Task: estimate the r²SCAN result for the monoclinic Ba3In2Ge4 (1 1 0) surface (space group C2/m) (8.4 Å thick film).
Answer: conduction band minimum below the vacuum level 2.61 eV

Q: What does HSE06 give for the tetragonal BaPtGa3 (1 0 0) surface (space group I4mm) (6.7 Å thick film) (remark: doubtful: it includes the strain energy of another functional's geometry)?
A: The surface energy is 0.83 J/m^2.